{"compound": "NbV8W3", "space_group": "P3m1, no. 156", "method": "r2SCAN", "ε″ (interband, 0.5 eV)": 47, "ε″ (interband, 0.75 eV)": 44, "ε″ (interband, 1 eV)": 44, "ε″ (interband, 1.25 eV)": 41, "ε″ (interband, 1.5 eV)": 40, "ε″ (interband, 2 eV)": 36}
{"compound": "Pt2CuAu6", "space_group": "C2/m", "method": "r2SCAN", "ε″ (interband, 0.5 eV)": 42, "ε″ (interband, 0.75 eV)": 27, "ε″ (interband, 1 eV)": 22, "ε″ (interband, 1.25 eV)": 22, "ε″ (interband, 1.5 eV)": 21, "ε″ (interband, 2 eV)": 16}
{"compound": "La4RhPt3", "space_group": "Pmm2, no. 25", "method": "r2SCAN", "ε″ (interband, 3 eV)": 15, "ε″ (interband, 5 eV)": 8.6}
{"compound": "PdInSn2", "space_group": "P21/m, no. 11", "method": "r2SCAN", "ε″ (interband, 3 eV)": 12, "ε″ (interband, 5 eV)": 5.5}